formula	symmetry	case	functional	remark	result
Y₂GeO₅	C2/c	P-for-Ge substitution, 1 in 4	DFT-PBEsol	-	calculated max. energy gap near E_F 4.126 eV; calculated energy gap between occupied and unoccupied states 0.000 eV
Al₄PAs₂Sb(100) surface	I4̄2m	14.4 Å film	DFT (LDA)	doubtful: it includes the strain energy of another functional's geometry	γ_surf 1.2 J/m²
MgAgCl₃	R3̄	-	DFT (LDA)	-	conduction-band effective mass 0.32 m_e
CrSi₄P₄	P1	Pb-for-P substitution (site 1 of 4), 1 in 16	DFT-PBEsol	doubtful: the average over energy may be far from the value at the Fermi level itself, and can even change the other way	spin polarization near the Fermi level -57.93 %
RbMgIrCl₆	P312	neutral Kr in an interstitial position, 27-atom cell, from the pure elements	DFT-PBEsol	-	defect formation enthalpy ΔH_f 0.5 eV
NiCu2Zn3	P-3m1	Pt substituting for Cu (site 3 of 3), 1 in 12	DFT (r2SCAN)	-	a-axis length 4.116 Å; unit-cell parameter c 10.03 Å; ⟨d_NN⟩ (dopant site, 8-fold coordination) 2.580 Å; relative change in mean atomic volume 0.984 %
LaZnGe	I4̄m2	-	DFT-PBEsol	-	crystal density 6.872 g/cm3; ⟨d_NN⟩ 2.707 Å; mean nearest-neighbour (NN) distance of germanium for a coordination number of 3 2.467 Å
Ti5TaAl2C4	P-3m1	neutral C vacancy (next to 6 Ti), 48-atom cell	DFT (r2SCAN)	-	DOS within ~0.4 eV of E_F 0.372 states/eV per atom
RbCrSe2	P-3m1	-	DFT-PBEsol	-	hole eff. mass (directional harmonic avg.) 2.199 m_e; max. atomic spin moment m_s 2.880 μ_B
Zr₂AuGe₂(100) surface	P4/mbm	3.4 Å film	MS1	-	DOS within ~0.2 eV of E_F 0.826 states/eV per atom
Na₂US₃(010) surface	C2/m	11.9 Å film	DFT-PBEsol	-	max. atomic spin moment m_s 1.889 μ_B
TlLaCu₂Cl₆	R3̄	-	PET-MAD-S 1.6 (machine-learned potential)	-	θ_D^el 86.68 K